First-principles data

* Hf₄TaSe₁₀ [P-1, No. 2], lanthanum-for-hafnium substitution (site 1 of 2), 1 in every 8 substituted: r2SCAN+D3(BJ) unit cell dimension a 3.769 Å, lattice parameter b 8.991 Å, c-axis length 11.81 Å, ⟨dNN⟩ (dopant site, 6-fold coordination) 2.913 Å, change in average atomic volume 4.345 %